Computed values

Ir (fcc) sigma-3 (111)[11̄0] symmetric tilt grain boundary containing Cl (solute in place of a boundary-plane Ir atom, 1 per 0.77 nm²) was studied in DFT-r2SCAN (remark: this method missed its lab check), where its segregation energy relative to a substitutional site in bulk Ir (negative = favorable segregation) equals -0.19 eV.

Within DFT-PBEsol, Cu at the Ir(111)/TiN(111) coincidence interface with N-terminated TiN (solute coverage 1 atom per 1.02 nm², 16:13 coincidence cell, 13.9° rotation, TiN strained 0.8% and 0.8%) (remark: not checked against measurements; an idealized interface, with no sites tried inside the TiN) is found to have a segregation energy at the most stable site, relative to a substitutional site in bulk Ir (negative = favorable segregation) of -1.18 eV.

O at the coincidence interface of Ir(111) with Si-terminated 3C-SiC(111) (one solute atom per 0.77 nm², matched at 4:3 surface cells, rotated by 30°, SiC strained by 1.9% and 1.9%) was studied in DFT-PBEsol (remark: not checked against measurements; an idealized interface, with no sites tried inside the SiC), where its segregation energy at the most stable site, relative to a substitutional site in bulk Ir (negative = favorable segregation) equals -2.57 eV.

F at the coincidence interface of Ir(111) with Ta-terminated WC-type TaN(0001) (one solute atom per 1.02 nm², matched at 16:13 surface cells, rotated by 13.9°, TaN strained by 2.7% and 2.7%) was studied in DFT-r2SCAN (remark: not checked against measurements; an idealized interface, with no sites tried inside the TaN), where its segregation energy at the most stable site, relative to a substitutional site in bulk Ir (negative = favorable segregation) equals -4.25 eV.

chlorine at the coincidence-lattice interface of iridium (111) with the oxygen-terminated (0001) face of α-quartz SiO₂ (substitutional at the most loosely packed Ir site, 0.83 nm² per solute, 13:4 supercell matching, rotation 13.9°, in-plane strain in SiO₂ of -0.4% and -0.4%) was studied in DFT-r2SCAN (remark: not checked against measurements; an idealized interface, with no sites tried inside the SiO2; the partner has distorted; the solute relaxes over 1 Å off that site), where its segregation energy relative to a substitutional site in bulk Ir (negative = favorable segregation) equals -4.38 eV.

chlorine at the coincidence interface joining Ir(111) to bcc Ta(110) (area per solute 0.77 nm², surface cell ratio 6:5, relative rotation 19.5°, residual Ta strain 0.8% / -1.3%) was studied in DFT-r2SCAN (remark: not checked against measurements; an idealized interface, with no sites tried inside the Ta), where its segregation energy at the most stable site, relative to a substitutional site in bulk Ir (negative = favorable segregation) equals -2.09 eV.